{"formula": "Hf3Zr2S10", "sg": "C2/m", "case": "sheet, 2 ML", "xc": "PBE+D3(BJ)", "average nearest-neighbor distance [Å]": 2.540, "geometric thickness (center to center of the outermost atoms) [Å]": 8.689, "mean interlayer spacing ⟨d⟩ [Å]": 5.770}
{"formula": "Ga5As4Sb", "sg": "Cm", "case": "Te_As (site 3 of 4), substitution level 1/12", "xc": "PBE+D3", "remark": "doubtful: it includes the strain energy of another functional's geometry", "substitution energy [eV]": 0.68}